Calculated properties

r²SCAN+rVV10 predicts that orthorhombic cerium diantimonide (CeSb₂) in No. 64 (remark: the magnetic order is undecided) has a net magnetization of 0.29 Bohr magnetons per atom. an optimally tuned hybrid (PBE-based) gives monoclinic Cu₂SiS₃ a tuned SR EXX fraction of 25.3 % and a spread Ω of the Wannier function used in the optimal tuning of 3.09 Å².